The (10-10) surface plane of AlCaGe2 in P-3m1, No. 164 was studied in DFT-r2SCAN, where its work function φ equals 3.03 eV.

Within DFT-r2SCAN, the (101) surface plane of NbTa4Ge3 in I4/mcm, No. 140 is found to have a work function φ of 3.77 eV.

The (02-1) surface of CoNi7Si8 in P-1 (no spin) was studied in DFT-r2SCAN, where its work function φ equals 4.97 eV.

The (10-11) surface plane of Al5Sr in P6/mmm, No. 191 was studied in r²SCAN+rVV10, where its work function φ equals 4.08 eV.